In experiments on bulk BaO (rocksalt, Fm-3m), the band gap is 4.0 eV.
Task: estimate the HSE06@PBE result for a (001) slab of rock-salt BaO (Fm-3m, #225) (thickness t = 11.0 Å).
Answer: calculated bandgap 3.3 eV

Task: estimate the DFT-LDA result for a (010) slab of WRuO₅ (Amm2, #38) (thickness t = 3.9 Å) (remark: doubtful).
Answer: DOS near EF (about ±0.2 eV) 0.254 states/eV per atom

Q: What does SevenNet-l3i5 (machine-learned potential) give for a neutral interstitial H atom (Hᵢ) in Fe (I4/mmm, #139) (vs. pure elements, 32 atoms/cell) (remark: doubtful)?
A: The formation energy is 0.4 eV.

Task: estimate the HSE06@PBE result for a (100) slab of Ga₃P₂As (I-4m2, #119) (thickness t = 3.9 Å).
Answer: calculated minimum vertical band gap 2.529 eV